First-principles data

When H2 adsorbed on Si(100)-(2×1), with one NH2 and one H on each dimer, and every NH2 on the same side of the row (coverage 0.85 per nm², intact) is calculated with HSE06-D3//r²SCAN+rVV10 (remark: not checked against measurements), the E_slab+ads − E_slab − E_ads,free is -0.09 eV.
We ran RPBE-D3//r²SCAN+rVV10 on SiCl4 adsorbed on germanium (100)-(2×1) with one OH and one H on every dimer, the OH groups lined up on the same side of the row (molecular adsorption, coverage 0.78 nm⁻²) (remark: not checked against measurements; at best metastable, as a reacted form is lower in r2SCAN+rVV10) and found that its E_slab+ads − E_slab − E_ads,free is -0.21 eV.
When Al(acac)Cl2 fragment (acac = acetylacetonate) on the Al/Sc-terminated Al3Sc(111) surface (acac: acetylacetonate) is calculated with RPBE//rev-vdW-DF2 (remark: the same calculation in rev-vdW-DF2 missed its lab check), the chemisorption or physisorption energy (negative if bound) is 0.10 eV and the formation energy E_f with respect to solid aluminum and gaseous CH4, H2O, HCl and H2 is 2.34 eV.
When RuF3 adsorbed on Ru/Si-terminated CsCl-type RuSi(110) is calculated with r²SCAN+rVV10//rev-vdW-DF2 (remark: the same calculation in rev-vdW-DF2 missed its lab check), the chemisorption or physisorption energy (negative if bound) is -3.94 eV and the ΔE_f (vs. Ru(s), HF(g), H2(g)) is 0.08 eV.
We ran RPBE-D3//r²SCAN+rVV10 on GaEt3 adsorbed on fluorinated monoclinic HfO2(-111), with 18.3 F per nm² (molecular adsorption, coverage 0.76 nm⁻²) (remark: not checked against measurements; the surface is metastable, as it has a lower form) and found that its E_slab+ads − E_slab − E_ads,free is -0.62 eV.
We ran HSE06-D3//r²SCAN+rVV10 on SiHCl3 on α-cristobalite SiO2(101) with 4.9 single silanols per nm² (molecular adsorption, coverage 0.61 nm⁻²) (remark: the same calculation in r2SCAN+rVV10 missed its lab check) and found that its E_slab+ads − E_slab − E_ads,free is -0.54 eV.
We ran r²SCAN+rVV10 in VASP on NF3 on β-Si3N4(0001) with surface coverages of 6.0 OH/nm² and 6.0 NH/nm² (molecular adsorption, coverage 0.67 nm⁻²) (remark: not checked against measurements; the surface is metastable, as it has a lower form) and found that its E_slab+ads − E_slab − E_ads,free is -0.31 eV.
We ran vdW-DF2 on AlMe2Cl adsorbate on pristine IrO2(110) (molecular adsorption, coverage 0.83 nm⁻²) (remark: the same calculation in r2SCAN+rVV10 missed its lab check; the thin slab distorts; counts from the monomer, though the vapour can be largely dimers; at best metastable, as a reacted form is lower in r2SCAN+rVV10) and found that its E_slab+ads − E_slab − E_ads,free is -2.80 eV.
We ran r²SCAN+rVV10//rev-vdW-DF2 on CF2O adsorbed on the W(110) surface (remark: the same calculation in rev-vdW-DF2 missed its lab check; some starts fell apart, so it may be short-lived) and found that its chemisorption or physisorption energy (negative if bound) is -1.62 eV and its formation energy referenced to gas-phase H2O, CH4, HF and H2 is 1.39 eV.
We ran RPBE//rev-vdW-DF2 on CF3CHO adsorbed on the Rh(111) surface (remark: the same calculation in rev-vdW-DF2 missed its lab check) and found that its chemisorption or physisorption energy (negative if bound) is -0.15 eV and its formation energy referenced to gas-phase H2O, CH4, HF and H2 is 5.16 eV.
When F2 on the TiN(111) surface with a full monolayer of O substituting for the next N layer (molecular adsorption, coverage 1.08 nm⁻²) is calculated with r²SCAN+rVV10 (remark: not checked against measurements; a lower site may have been missed; an idealized termination; at best metastable, as a reacted form is lower in r2SCAN+rVV10), the E_slab+ads − E_slab − E_ads,free is -0.15 eV.
We ran rev-vdW-DF2 on pyrrole adsorbed on bare RuAl(110) (molecular adsorption, coverage 1.00 nm⁻²) (remark: the same calculation in r2SCAN+rVV10 missed its lab check) and found that its E_slab+ads − E_slab − E_ads,free is -1.63 eV.
When adsorbed NH3 on Co/Si-terminated CoSi(100) is calculated with r²SCAN+rVV10//rev-vdW-DF2 (remark: the same calculation in rev-vdW-DF2 missed its lab check; the slab's lower magnetic state isn't used), the chemisorption or physisorption energy (negative if bound) is -1.38 eV.
When adsorbed CH3N(CH3)CH2CHCH2 on Ni/Si-terminated NiSi(111) is calculated with optB88-vdW//rev-vdW-DF2 (remark: the same calculation in rev-vdW-DF2 missed its lab check), the chemisorption or physisorption energy (negative if bound) is -2.40 eV and the formation energy relative to CH4(g), NH3(g) and H2(g) is 2.90 eV.
We ran r²SCAN+rVV10 on HfCp2Me2 adsorbed on hydroxylated anatase TiO2(001), with 4.7 terminal OH per nm² (molecular adsorption, coverage 0.78 nm⁻²) (remark: not checked against measurements; the real surface's reconstruction is left out) and found that its E_slab+ads − E_slab − E_ads,free is -0.82 eV.
We ran r²SCAN+rVV10 on pyrrole adsorbed on bare CoSi2(111), ending in a Si-Co-Si trilayer (molecular adsorption, coverage 0.91 nm⁻²) (remark: not checked against measurements) and found that its E_slab+ads − E_slab − E_ads,free is -0.93 eV.
We ran r²SCAN+rVV10 on AlMe3 adsorbed on bare ZrN(100) (coverage 0.73 per nm², intact) (remark: this method missed its lab check; counts from the monomer, though the vapour can be largely dimers) and found that its E_slab+ads − E_slab − E_ads,free is -2.61 eV.
When acetylacetone (enol) adsorbed on fluorinated bixbyite Y2O3(111), with 3.1 bridging F per nm² (molecular adsorption, coverage 0.52 nm⁻²) is calculated with rev-vdW-DF2//r²SCAN+rVV10 (remark: not checked against measurements; at best metastable, as a reacted form is lower in r2SCAN+rVV10), the E_slab+ads − E_slab − E_ads,free is -1.27 eV.
We ran rev-vdW-DF2 on adsorbed CH2CCH2 on the Mo–Si-terminated t-MoSi2(110) surface (t = tetragonal) (remark: this method missed its lab check) and found that its chemisorption or physisorption energy (negative if bound) is -2.44 eV and its formation energy w.r.t. CH4(g) + H2(g) is 2.27 eV.
We ran RPBE-D3//r²SCAN+rVV10 on BuOH adsorbed on 4H-SiC(0001), with one OH on each top Si atom (molecular adsorption, coverage 1.02 nm⁻²) (remark: not checked against measurements; an idealized termination) and found that its E_slab+ads − E_slab − E_ads,free is -0.53 eV.
We ran RPBE-D3//r²SCAN+rVV10 on pyridine adsorbed on Si0.5Ge0.5(100), with OH on each dimer's Si and H on its Ge, on alternate sides of the row (molecular adsorption, coverage 0.82 nm⁻²) (remark: not checked against measurements; one random arrangement of the alloy) and found that its E_slab+ads − E_slab − E_ads,free is -0.75 eV.
When NH2 on p(2×1)-O/Mo(110), 0.5 ML O in threefold hollows (molecular adsorption, coverage 0.89 nm⁻²) is calculated with vdW-DF2 (remark: not checked against measurements), the E_slab+ads − E_slab − E_ads,free is -3.00 eV.
When N2H4/β-Ga2O3(010) (clean surface) (molecular adsorption, coverage 0.73 nm⁻²) is calculated with RPBE-D3//r²SCAN+rVV10 (remark: the surface is metastable, as it has a lower form), the E_slab+ads − E_slab − E_ads,free is -2.70 eV.
When MeOH adsorbed on GaN(0001), with NH2 on three in four of the top Ga atoms and NH3 on the rest (molecular adsorption, coverage 0.95 nm⁻²) is calculated with HSE06-D3//r²SCAN+rVV10 (remark: not checked against measurements; the slab has an unscreened polarization field), the E_slab+ads − E_slab − E_ads,free is -0.41 eV.